Calculated properties

formula; space group; case; method; remark; defect–dislocation binding energy for q = 0, positive for attraction [eV]
Si; Fd3̄m, no. 227; S on an interstitial site at the 90° Lomer dislocation, Burgers vector 1/2⟨110⟩, line along ⟨110⟩, glide plane (001), core structure: 5/7 ring, one defect per 15.4 Å of line; dielectric-dependent r2SCAN hybrid on r2SCAN geometries; "the same calculation in r2SCAN missed its lab check; the crystal between the cell's cores is strongly sheared"; 2.92